Boltzmann equation in r²SCAN+U predicts that trirutile-type NiO6Sb2 (temperature: 300) (remark: without scattering by spins) has an average lattice thermal conductivity at 300 K (r2SCAN+U) of 30.99 W/mK, a lowest directional κL at 300 K (r2SCAN+U, phonon BTE) of 28.90 W/mK and a ratio of maximum to minimum directional lattice thermal conductivity at 300 K from the Boltzmann transport equation with r2SCAN+U of 1.22.
Boltzmann equation in r²SCAN+U gives Ca2TaMoO6 [P21/c] (temperature: 300) (remark: without scattering by spins) an average lattice thermal conductivity at 300 K (r2SCAN+U) of 6.30 W/mK, a lowest directional κL at 300 K (r2SCAN+U, phonon BTE) of 6.12 W/mK and a ratio of maximum to minimum directional lattice thermal conductivity at 300 K from the Boltzmann transport equation with r2SCAN+U of 1.07.
Boltzmann equation in r²SCAN+U predicts that O4V2Zr [Cmmm] (temperature: 300) (remark: without scattering by spins) has an average lattice thermal conductivity at 300 K (r2SCAN+U) of 15.95 W/mK, a lowest directional κL at 300 K (r2SCAN+U, phonon BTE) of 10.27 W/mK and a ratio of maximum to minimum directional lattice thermal conductivity at 300 K from the Boltzmann transport equation with r2SCAN+U of 2.64.
Boltzmann equation in r²SCAN+U predicts that MgZnNi3O8 [R3m] (temperature: 300) has an average lattice thermal conductivity at 300 K (r2SCAN+U) of 18.21 W/mK, a lowest directional κL at 300 K (r2SCAN+U, phonon BTE) of 16.66 W/mK, a ratio of maximum to minimum directional lattice thermal conductivity at 300 K from the Boltzmann transport equation with r2SCAN+U of 1.14, a mean phonon Γ/ω at 300 K (r2SCAN+U BTE) of 0.93 % and a wave-like tunneling fraction of the lattice thermal conductivity at 300 K from the Boltzmann transport equation with r2SCAN+U of 1.27 %.
Boltzmann equation in r²SCAN+U predicts that Gd2O5Zr [P2_1/c] (temperature: 300) (remark: without scattering by spins) has an average lattice thermal conductivity at 300 K (r2SCAN+U) of 1.81 W/mK, a lowest directional κL at 300 K (r2SCAN+U, phonon BTE) of 1.50 W/mK and a ratio of maximum to minimum directional lattice thermal conductivity at 300 K from the Boltzmann transport equation with r2SCAN+U of 1.44.
Boltzmann equation in r²SCAN+U predicts that zircon-type O4TmV (temperature: 300) has an average lattice thermal conductivity at 300 K (r2SCAN+U) of 7.42 W/mK, a lowest directional κL at 300 K (r2SCAN+U, phonon BTE) of 6.95 W/mK, a ratio of maximum to minimum directional lattice thermal conductivity at 300 K from the Boltzmann transport equation with r2SCAN+U of 1.21, a mean phonon Γ/ω at 300 K (r2SCAN+U BTE) of 2.21 % and a wave-like tunneling fraction of the lattice thermal conductivity at 300 K from the Boltzmann transport equation with r2SCAN+U of 4.94 %.
Boltzmann equation in r²SCAN+U predicts that CuGd3O6 [R-3] (temperature: 300) (remark: without scattering by spins) has an average lattice thermal conductivity at 300 K (r2SCAN+U) of 6.03 W/mK, a lowest directional κL at 300 K (r2SCAN+U, phonon BTE) of 4.87 W/mK and a ratio of maximum to minimum directional lattice thermal conductivity at 300 K from the Boltzmann transport equation with r2SCAN+U of 1.36.
Boltzmann equation in r²SCAN+U gives CaGaO12P3Ti [R3c] (temperature: 300) an average lattice thermal conductivity at 300 K (r2SCAN+U) of 1.81 W/mK, a lowest directional κL at 300 K (r2SCAN+U, phonon BTE) of 1.70 W/mK, a ratio of maximum to minimum directional lattice thermal conductivity at 300 K from the Boltzmann transport equation with r2SCAN+U of 1.10, a mean phonon Γ/ω at 300 K (r2SCAN+U BTE) of 4.57 % and a wave-like tunneling fraction of the lattice thermal conductivity at 300 K from the Boltzmann transport equation with r2SCAN+U of 44.49 %.
Boltzmann equation in r²SCAN+U predicts that NiTiTeO6 [P42nm] (temperature: 300) (remark: without scattering by spins) has an average lattice thermal conductivity at 300 K (r2SCAN+U) of 15.7 W/mK, a lowest directional κL at 300 K (r2SCAN+U, phonon BTE) of 15.59 W/mK and a ratio of maximum to minimum directional lattice thermal conductivity at 300 K from the Boltzmann transport equation with r2SCAN+U of 1.01.
Boltzmann equation in r²SCAN+U predicts that Mg3FeO4 [C2/m] (temperature: 300) (remark: without scattering by spins) has an average lattice thermal conductivity at 300 K (r2SCAN+U) of 19.82 W/mK, a lowest directional κL at 300 K (r2SCAN+U, phonon BTE) of 16.63 W/mK and a ratio of maximum to minimum directional lattice thermal conductivity at 300 K from the Boltzmann transport equation with r2SCAN+U of 1.45.
Boltzmann equation in r²SCAN+U gives Cl6CrFLi4 [R3m] (temperature: 300) (remark: without scattering by spins) an average lattice thermal conductivity at 300 K (r2SCAN+U) of 2.08 W/mK, a lowest directional κL at 300 K (r2SCAN+U, phonon BTE) of 1.70 W/mK and a ratio of maximum to minimum directional lattice thermal conductivity at 300 K from the Boltzmann transport equation with r2SCAN+U of 1.67.
Boltzmann equation in r²SCAN+U predicts that CrFeMgO4 [P4_122] (temperature: 300) (remark: without scattering by spins) has an average lattice thermal conductivity at 300 K (r2SCAN+U) of 34.15 W/mK, a lowest directional κL at 300 K (r2SCAN+U, phonon BTE) of 33.50 W/mK and a ratio of maximum to minimum directional lattice thermal conductivity at 300 K from the Boltzmann transport equation with r2SCAN+U of 1.06.
Boltzmann equation in r²SCAN+U predicts that CuNaO2 [C2/m] (temperature: 300) has an average lattice thermal conductivity at 300 K (r2SCAN+U) of 18.92 W/mK, a lowest directional κL at 300 K (r2SCAN+U, phonon BTE) of 5.62 W/mK, a ratio of maximum to minimum directional lattice thermal conductivity at 300 K from the Boltzmann transport equation with r2SCAN+U of 7.32, a mean phonon Γ/ω at 300 K (r2SCAN+U BTE) of 1.84 % and a wave-like tunneling fraction of the lattice thermal conductivity at 300 K from the Boltzmann transport equation with r2SCAN+U of 1.18 %.
Boltzmann equation in r²SCAN+U gives HO5PbVZn [P2_12_12_1] (temperature: 300) an average lattice thermal conductivity at 300 K (r2SCAN+U) of 1.11 W/mK, a lowest directional κL at 300 K (r2SCAN+U, phonon BTE) of 0.99 W/mK, a ratio of maximum to minimum directional lattice thermal conductivity at 300 K from the Boltzmann transport equation with r2SCAN+U of 1.19, a mean phonon Γ/ω at 300 K (r2SCAN+U BTE) of 6.16 % and a wave-like tunneling fraction of the lattice thermal conductivity at 300 K from the Boltzmann transport equation with r2SCAN+U of 45.06 %.
Boltzmann equation in r²SCAN+U predicts that Ge3Ni2O8 [R-3m] (temperature: 300) (remark: without scattering by spins) has an average lattice thermal conductivity at 300 K (r2SCAN+U) of 14.55 W/mK, a lowest directional κL at 300 K (r2SCAN+U, phonon BTE) of 7.97 W/mK and a ratio of maximum to minimum directional lattice thermal conductivity at 300 K from the Boltzmann transport equation with r2SCAN+U of 2.24.
Boltzmann equation in r²SCAN+U gives CuMn2O4 [P4_332] (temperature: 300) (remark: without scattering by spins) an average lattice thermal conductivity at 300 K (r2SCAN+U) of 5.43 W/mK, a lowest directional κL at 300 K (r2SCAN+U, phonon BTE) of 5.43 W/mK and a ratio of maximum to minimum directional lattice thermal conductivity at 300 K from the Boltzmann transport equation with r2SCAN+U of 1.00.